Br2 Cl2 Rb2 Zn1 in I4/mmm, #139 was studied in MACE-MPA-0 (machine-learned potential) (remark: without LO-TO splitting), where its top optical phonon equals 179 cm⁻¹. Mo1 Re2 S5 Se1 in Cm, #8 was studied in r²SCAN+D3(BJ), where its mean electron mass equals 0.80 electron masses. Within SevenNet-0+D3(BJ) (machine-learned potential), Ge1 Lu2 Mg1 O6 in R3, #146 is found to have a bulk modulus of 133 GPa. Within r2SCAN meta-GGA, GaAl4As5 in R3m (remark: without LO-TO splitting) is found to have a top optical phonon of 390 cm⁻¹. Within HSE12s, Mo7Au in P4/mmm is found to have a calculated band gap of 0.00 eV. B2 iron monosilicide (+2% biaxial strain in the (111) plane) was studied in HSE06 hybrid DFT, where its lowest optical phonon at the zone centre (negative if imaginary) equals 275.4 cm⁻¹. Within RPA@r²SCAN, Al3 N4 Ti1 in Pm-3m, #221 is found to have an energy of formation of -1.37 eV per atom. Cd1 Cu2 S2 Se2 Sn1 in C2, #5 (+0.75% biaxial strain in the (001) plane) was studied in r2SCAN meta-GGA, where its longest distance from S to its first shell of neighbours equals 2.563 Å and its strain normal to the (001) plane equals -0.837 %.